DFT results

monoclinic zirconia (space group P21/c, No. 14), complex formed by a chlorine dopant on an oxygen site and an oxygen vacancy, charge +2, spin 1/2, on the O site with 3 Zr at a mean 2.09 Å and the O site with 3 Zr at a mean 2.09 Å, about C1 symmetry, nucleus: Zr with 6 O at 2.03 to 2.29 Å and 1 Cl at 2.55 Å, 6.07 Å from the atom with the most spin; r²SCAN on HSE06 geometries (remark: not checked against measurements); quadrupolar coupling constant of ⁹¹Zr: -37.9 MHz